Computed values

SnSe:Na ([Na] = 10^18.68 cm⁻³, growth temperature 350 °C, anion share 1); VASP (PBEsol with hybrid band edges) (remark: in holes, at the solubility limit); log10 of the doping limit per cm³: 19.62
Nb3Ru (P4/mmm, No. 123); r2SCAN meta-GGA; volume: 16.7 Å³/atom
Ti2ON2 (C2/c); r2SCAN meta-GGA; energy of formation: -2.08 eV/atom
32 nm of Si with 4×10²⁰ cm⁻³ As on 4×10¹⁸ cm⁻³ In, after 0.06 s at 1188 °C; our DFT code (PBEsol); drive-in: 3.60 nm; sheet resistance: 199 Ω/sq; slope at the junction: 0.644 nm/decade; active dopant at the surface: 18.7 10¹⁹ cm⁻³
SiC: 4H-SiC with 1 C, 1 N and 1 O added, and 2 Si removed, structure 9a68c6; our DFT code (PBEsol); energy from the start: -14.22 eV
H in Rh with 2 ppm Pd at 150 °C and +0.2 GPa; DFT (PBE) (remark: positive pressure is hydrostatic tension); migration barrier: 0.479 eV; trap's binding energy: 0.0287 eV
PtPb4 (001) (P4/nbm, No. 125); PET-MAD, on a structure that it relaxed and DFT didn't; adsorption energy of H by a learned potential, which relaxed the structure: 0.43 eV
titanium tritelluride (P21/m, No. 11); r2SCAN+rVV10; barrier to sliding: 2.29 meV/Å²; barrier to sliding, at the harder gap if there are two: 2.29 meV/Å²